formula	case	theory	remark	E_DW (shear wall, FK model) [eV/nm]	tensile DW energy (FK model) [eV/nm]	tensile DW width (FK model) [nm]
bilayer of BiTeI (Te-Bi-I from the bottom) on BiTeI (I-Bi-Te from the bottom) sliding from AcB CaB to AcB AbC stacking	stacking sequence read from the bottom up, capital letters denote anions	r²SCAN+rVV10	not checked against measurements	0.561	0.936	4.47